Computed values

Within r²SCAN, ZrPd<sub>5</sub>Si (space group P4/mmm, tetragonal) is found to have an electrons per atom (filled shells, Zr 4d) of 2.8, a band centre from the Fermi level (filled shells, Zr 4d) of -3.77 eV, an electrons per atom (filled shells, Pd 4d) of 9.3, a band centre from the Fermi level (filled shells, Pd 4d) of -4.03 eV, an electrons per atom (filled shells, Si 3p) of 2.8 and a band centre from the Fermi level (filled shells, Si 3p) of -4.68 eV.